Simulation summary

formula	space group	system	theory	remark	result
RhPdP(0 0 1) surface	Pnma, No. 62	terminated by Pd over P	r2SCAN	-	electron work function 4.74 eV
Ag2BeSnSe4	I-4, No. 82	tin-site vacancy	r²SCAN+rVV10 with HSE06 band edges	further charges may be stable	no. of unpaired e⁻ (charge +2) 0.00; no. of unpaired e⁻ (charge +1) 1; no. of unpaired e⁻ (charge 0) 0.00; no. of unpaired e⁻ (charge -1) 1; no. of unpaired e⁻ (charge -2) 2; no. of unpaired e⁻ (charge -3) 1